Simulation summary

Crystal, Case, Functional, Remark, Result
reaction Ru(cymene)(chd)* → Ru(cyclo[CH2CHCHCHCHCH])(cymene)* + H* on Ru(0001) precovered with 0.6 cymene per nm², "1.59 nm² cell, chd: 1,3-cyclohexadiene, cymene: p-cymene", harmonic transition-state theory on RPBE//rev-vdW-DF2, "may be too fast, as any rise to the separated fragments isn't counted; the reactant is unbound in this method, so this means little", base-10 logarithm of the forward reaction rate constant in s⁻¹ at 200 °C 13.0; base-10 logarithm of the forward reaction rate constant in s⁻¹ at 300 °C 13.1; base-10 logarithm of the forward reaction rate constant in s⁻¹ at 400 °C 13.1
"Si2Cl6 adsorbed on hydroxylated hexagonal La2O3(0001), with 10.0 OH per nm²", "coverage 0.83 per nm², intact", RPBE-D3//r²SCAN+rVV10, "not checked against measurements; one of several forms of this termination; the surface is metastable, as it has a lower form; at best metastable, as a reacted form is lower in r2SCAN+rVV10; a bond of the surface opens", adsorption energy (negative if bound) -2.39 eV